First-principles data

r²SCAN run on orthorhombic RhNi3Ag2 in Amm2, No. 38 finished: electronic density of states near the Fermi level (within about 0.2 eV) = 1.084 states/eV per atom, electron spin polarization in an energy window around E_F = -74.25 %, largest local spin magnetic moment μ_spin = 0.783 Bohr magnetons
SCAN run on Ti5V2 in R-3m finished: electronic density of states near the Fermi level (within about 0.2 eV) = 1.308 states/eV per atom
DFT-LDA run on tetragonal ordered Cu3Sn0.5Ge0.5 in P4/mmm, No. 123 finished: electronic density of states near the Fermi level (within about 0.2 eV) = 0.324 states/eV per atom
SCAN run on rhombohedral KTcBr6 in R-3, No. 148 (remark: doubtful: a missing or small moment may come from starting with too little spin, or none) finished: electronic density of states near the Fermi level (within about 0.2 eV) = 1.353 states/eV per atom